Compound	Symmetry	System	Method	Remark	Result
α-quartz SiO2	P3221	F on O's site next to a vacancy of O, net spin 1 μB at charge +2 and 0 μB at charge +1, in a metastable form at charge +2	HISS	one charge is never the lowest (negative U); the pair isn't bound at some charges; this method missed its lab check	ε(2+/1+) − E<sub>v</sub> 0.64 eV; E<sub>c</sub> − ε(2+/1+) 8.33 eV
antipolar orthorhombic (Pbca) HfO2 with Se on 1.56% of the anion sites	-	unstrained Hf<sub>32</sub>O<sub>63</sub>Se supercell	r2SCAN+rVV10	not checked against measurements	pseudocubic lattice parameter, shortest axis 5.016 Å; intermediate axis length of the pseudocubic unit cell 5.061 Å; largest of the three pseudocubic cell lengths 5.243 Å
gas-phase ligand exchange Ti(N(CH3)2)2Cl2 + SiH3N(CH3)2 → Ti(N(CH3)2)3Cl + SiH3Cl	-	-	r2SCAN-D4//ωB97X-D3(BJ)	not checked against measurements	heat of reaction ΔH at 298 K 27.5 kJ mol⁻¹
GaAs(110), with one OH on each top Ga and one H on each top As	-	band of the rock of CH3 bonded to Si (the 3rd highest in wavenumber of 3 such; one mode per cell) at the reacting site after the step O-H* + SiMe3(NMe2) → O-SiMe3* + HNMe2, 1.4 nm² cell	r2SCAN+rVV10	the product may have lower forms	vibrational frequency in the harmonic approximation 671 cm-1; harmonic frequency of the deuterated isotopologue (D replacing H) 503 cm-1
ordered Hf<sub>0.5</sub>Zr<sub>0.5</sub>O<sub>2</sub>	Pc, monoclinic	Si dopant on a Hf site paired with a Ta dopant on a Hf site, polar orthorhombic phase, Hf and Zr in alternate (001) planes, charge 0, spin 1/2, about C1 symmetry, nucleus: O with 1 Ta at 2.10 Å, 2 Zr at 2.15 to 2.20 Å and 1 Hf at 2.26 Å, 2.1 Å from the atom with the most spin	r2SCAN on HSE06 geometries	this charge is never the stable one; in a test radical the isotropic part was over 25% off the all-electron value	¹⁷O isotropic hyperfine coupling constant -2.51 MHz; ¹⁷O dipolar hyperfine coupling T (A∥ = a<sub>iso</sub> + 2T) -3.51 MHz
zinc-blende InP	F-43m	Fe on In's site next to a vacancy of In, in the lowest form on its migration path	HSE	a rival form or path lies close; the same calculation in r2SCAN missed its lab check	ΔV<sub>rel</sub> (q = -3, E<sub>F</sub> = E<sub>V</sub>) -25.3 Å3; relaxation volume ΔV<sub>rel</sub> of the -3 charge state, Fermi energy at the conduction band edge -67.9 Å3
bare β-Si<sub>3</sub>N<sub>4</sub> (0001) surface	-	N atom (in C10H29N5Ta; bonded to 2 C and Ta, and to Si of the surface; N-C 1.50 to 1.51 Å, N-Ta 2.25 Å, N-surface Si 1.84 Å) of reacted Ta(NMe2)5 (split into C8H23N4Ta (on N and Si), H (on N) and C2H6N (on Si)), surface coverage 0.67 nm⁻²	r2SCAN ΔSCF on r2SCAN+rVV10 geometries	its lab check passed, but had no case like this; the surface is metastable, as it has a lower form; other products may be lower	N 1s binding energy (referenced to the vacuum level of the adsorbate-free surface, calibrated to one measured line) 405.13 eV; N 1s binding energy shift relative to the substrate peak 2.49 eV; initial-state component of the N 1s binding energy shift with respect to the substrate line 2.51 eV; N 1s XPS shift due to final-state effects, measured from the substrate's own peak -0.02 eV
the reaction CHCHNCH* → CHCHN* + CH* on Al-terminated NiAl(100)	-	-	RPBE//rev-vdW-DF2	-	E<sub>a</sub> from the adsorbed reactant 0.68 eV